DFT results

When SrHN (space group Cmcm) is calculated with DFT-r2SCAN, the theoretical direct band gap is 1.678 eV.
We ran DFT-HSE06 on CdSn2Te3 (1 0 0) (space group I4/mmm) (4.4 Å thick layer) and found that its theoretical direct band gap is 1.402 eV.
We ran HSE12s on K2NaTiOF5 (1 0 0) (space group I4mm) (5.9 Å thick layer) and found that its theoretical direct band gap is 6.695 eV.
When Al3PAs2 (1 0 0) (space group I-4m2) (7.9 Å thick layer) is calculated with HSE12, the theoretical direct band gap is 2.560 eV.
We ran DFT-HSE06 on the (110) surface of Pb3SnS2Se2 (space group P4/mmm) (6.0 Å film) and found that its theoretical direct band gap is 1.987 eV.
We ran N12 on the (101) surface of LaInOSe2 (space group P4/nmm) (7.8 Å film) and found that its theoretical direct band gap is 1.345 eV.
When the (001) surface of SrBiBS4 (space group C2/m) (14.6 Å film) is calculated with HSE12, the theoretical direct band gap is 3.184 eV.
When Cs3ReO4 (space group I-42m) is calculated with DFT-r2SCAN, the theoretical direct band gap is 2.343 eV.
When K2TeBr4I2 (space group C2/m) is calculated with DFT-HSE06, the theoretical direct band gap is 2.778 eV.
We ran DFT-HSE06 on a thin film exposing the (11-20) face of KIrS2 (~11 Å thick, indexed on the ordered crystal's axes) and found that its theoretical direct band gap is 1.405 eV.
When InB4Sb5 (1 0 0) (space group Imm2) (7.5 Å thick layer) is calculated with HSE12, the theoretical direct band gap is 1.159 eV.
We ran HSEsol+SOC on InAlPSb (11-20) (space group R3m) (8.4 Å thick layer) and found that its theoretical direct band gap is 1.659 eV.
When KCO2H (1 0 0) (space group Cmcm) (11.7 Å thick layer) is calculated with WC, the theoretical direct band gap is 4.319 eV.
When InAlBP3 (1 0 0) (space group Pmn21) (11.1 Å thick layer) is calculated with DFT-HSE06, the theoretical direct band gap is 1.828 eV.
We ran mBEEF on the (010) surface of GaTaO4 (space group Pbcn) (17.4 Å film) and found that its theoretical direct band gap is 3.460 eV.
We ran HSEsol on Ag3BrI2 (space group Imm2) and found that its theoretical direct band gap is 2.282 eV.
When Cu2InAlSe4 (1 0 0) (space group I-42m) (14.2 Å thick layer) is calculated with HSE12, the theoretical direct band gap is 1.600 eV.
When the (11-20) surface of RbAuTe (space group P63/mmc) (4.7 Å film) is calculated with HSE12s, the theoretical direct band gap is 2.045 eV.
We ran DFT-HSE06 on ScTlGeCl6 (space group P312) and found that its theoretical direct band gap is 4.425 eV.
When Ac2S2Te (11-20) (space group P-3m1) (9.7 Å thick layer) is calculated with DFT-HSE06, the theoretical direct band gap is 2.847 eV.
We ran DFT-HSE06 on MgPb2Sn2Se5 (space group Imm2) and found that its theoretical direct band gap is 0.626 eV.
We ran DFT (LDA) on In2SnSe (1 1 0) (space group I-42d) (6.7 Å thick layer) (remark: doubtful: the gap is so narrow that the bands may be crossed or inverted) and found that its theoretical direct band gap is 0.088 eV.
We ran DFT-r2SCAN on the (11-20) surface of LuTeH (space group P-6m2) (5.8 Å film) and found that its theoretical direct band gap is 1.308 eV.
We ran DFT-HSE06 on the (001) surface of Tl2HgBr4 (space group C2/m) (22.2 Å film) and found that its theoretical direct band gap is 3.050 eV.